First-principles data

We ran r²SCAN on Cl substituting for O in CuAl2O4 [Fd-3m] (3.12% Cl) and found that its lattice constant a is 8.133 Å, its mean distance from the doped site to its 4 nearest neighbours is 2.335 Å and its change in volume per atom is 2.188 %.

We ran r²SCAN on CsRbCd$_2$P$_2$(11$\bar{2}$0) surface [No. 164] (slab thickness = 4.4 Å) and found that its ionization energy is 2.38 eV.

We ran rVV10 on the Vac$_{Te}^{0}$ defect (site 2 of 2) in CdHgTe$_2$ [No. 14] (simulation box of 32 atoms) and found that its theoretical widest gap near the Fermi level is 0.585 eV and its theoretical gap between filled and empty levels is 0.585 eV.

When Fe5CoPd4 [Pmmm] is calculated with HSE (remark: doubtful: it includes the strain energy of another functional's geometry), the energy of formation is -0.31 eV/atom.